First-principles data

At the GLLB-SC level, orthorhombic InAl$_{3}$P$_{2}$As$_{2}$ (space group Pmm2, No. 25) (external pressure of 1.5 GPa) shows a calculated smallest direct gap of 2.296 eV.

At the DFT-PBE level, orthorhombic Nb$_{2}$WCrN$_{4}$ (space group Amm2, No. 38) (+2% biaxial strain parallel to (001)) shows a magnetic moment of 0.21 μ_B/atom.

At the RPBE level, rhombohedral GeSi$_{5}$C$_{5}$Sn (space group R3, No. 146) (+2% biaxial strain parallel to (0001)) shows a calculated E$_{gap}$ of 1.44 eV.

According to DFT-r2SCAN, TiNb2TaC4 (space group P2/m) has a formation energy per atom of -0.83 eV per atom.

According to GW (G0W0 from PBEsol), Ti2PtNiSn2 (space group R3m) has a calculated E$_{gap}$ of 0.77 eV.

At the HSE06@PBE level, rocksalt CsF (+1.5% biaxial strain parallel to (001)) shows a calculated smallest direct gap of 7.618 eV.

According to PET-OMAD-S (machine-learned potential), tetragonal GaAlSb$_{2}$ (space group P$\bar{4}$m2, No. 115) has an elastic constant C$_{44}$ of 36.45 GPa, a Poisson's ratio ν$_{H}$ in the Hill approximation of 0.257, a calculated Vickers hardness (empirical relation) of 4.203 GPa, a v$_{L}$ (polycrystal) of 4.169 km s⁻¹, a S-wave velocity of the polycrystalline material of 2.384 km s⁻¹ and a Debye temperature from elastic wave velocities of 257.2 K. In the lab, Al0.5Ga0.5Sb (alloy, F-43m) shows a Knoop hardness of 335 kgf/mm² (polycrystal).

According to DFT-PBE, trigonal MgCd$_{5}$Se$_{3}$Te$_{3}$ (space group P3m1, No. 156) has a calculated smallest direct gap of 0.451 eV.